Calculated properties

LiInSi2O6 (C2/c); r2SCAN; minimum nearest-neighbour distance 1.598 angstrom
PbSnTe2 (R3m, no. 160); MS2; computed energy band gap 0.4 eV
(100)-oriented TaIrZn2 surface (I-4m2, no. 119), 10.4 Å thin film; HSEsol (remark: doubtful: it includes the strain energy of another functional's geometry); surface energy σ 2.3 J m-2
NbWCN (Cm, no. 8), O_i^0, 24-atom simulation cell, with respect to the elemental phases; HSE06 (remark: doubtful: it includes the strain energy of another functional's geometry); formation energy E_f 3.7 eV
Mn5Fe, (010)-oriented film, thickness of about 11 Å, with substitution of the outermost Mn by Cr; PBEsol (remark: doubtful); mean nearest-neighbour (NN) spacing 2.401 angstrom; z_max − z_min of the atomic positions 8.895 angstrom; substituent–host nearest-neighbor distance in the film 2.521 angstrom
kutnahorite (CaMnC2O6), Bi_Mn, substitution level 1/4; r2SCAN (remark: doubtful: two programs disagree under PBEsol); computed largest eigenvalue gap in the neighborhood of the Fermi level 1.955 eV
SrCa2Zn2 (C2/m, no. 12), La_Sr, substitution level 1/5; SOGGA; N(E) within ~0.4 eV of EF 0.890 states/eV per atom
(001)-oriented TiIrGe surface (Pnma, no. 62), 14.7 Å thin film; r²SCAN+SOC; work function 4.2 eV
Mn4GeS8 (R-3m, no. 166), Ge_i^0, periodic cell with 26 atoms; r2SCAN; N(E) within ~0.4 eV of EF 0.323 states/eV per atom; spin polarisation near the Fermi level 88.64 %; net magnetic moment of the simulation cell (spin only) 30.04 μ_B; largest local magnetic moment (spin contribution) 4.144 μ_B
A15 Nb3Si, Sn_Nb, substitution level 1/24; BEEF-vdW (remark: doubtful: it includes the strain energy of another functional's geometry); energy of substitution 0.7 eV
Sc2ZrGa2, (101)-oriented film, thickness t ≈ 12 Å (ordered-cell indices), In substitution at the outermost Ga sites; PBEsol; work function 3.6 eV
Cu8LiZn5 (C2/m, no. 12); PET-MAD-S 1.6 (machine-learned potential); compression modulus 111 GPa
(110)-oriented double perovskite Ba2YOsO6 surface, 5.9 Å thin film; PBEsol (remark: not the ground state); N(E) within ~0.2 eV of EF 0.441 states/eV per atom; spin polarisation near the Fermi level 19.41 %; largest local magnetic moment (spin contribution) 1.045 μ_B
Hf3Co6B3SiGe2 (Fmm2, no. 42); HSE06; computed energy band gap 0.0 eV
ordered Ba0.375Ca0.125Sr0.5Cd (R3m, no. 160); PBEsol; elastic tensor component C33 11.85 GPa; elastic tensor component C44 8.12 GPa; maximum zone-centre phonon frequency ω_max of the modelled cell 145.5 cm-1; BaSrCd2–CaSrCd2 mixing energy (R3m endmembers as reference) 3.278 meV per atom; νH 0.249; longitudinal wave velocity of the polycrystalline aggregate 2.480 km/s
HfSn2S2Se4, As_S in a sheet, substitution level 1/6; r²SCAN+D3(BJ); work function 6.3 eV